Calculated properties

| Compound | Symmetry | System | Theory | Remark | Result |
|---|---|---|---|---|---|
| rutile GeO₂ | P4₂/mnm, tetragonal | interstitial Pd (Pdᵢ) | DD-RSH-CAM | - | nearest-neighbour Pd–O distance, charge state +4 1.87 Å; nearest-neighbour Pd–O distance, charge state +3 1.87 Å; nearest-neighbour Pd–O distance, charge state +2 1.88 Å; nearest-neighbour Pd–O distance, charge state +1 1.95 Å; nearest-neighbour Pd–O distance, charge state 0 1.98 Å |
| ordered Hf₀.₅Zr₀.₅O₂ | P2₁, monoclinic | Pd incorporated on the Zr sublattice (Pd_Zr), ordered alloy | r²SCAN | this charge state isn't settled | nearest-neighbour Pd–O distance, charge state +4 1.95 Å; displacement of Pd from the lattice site in charge state +4 0.49 Å; nearest-neighbour Pd–O distance, charge state -2 2.01 Å; displacement of Pd from the lattice site in charge state -2 0.31 Å |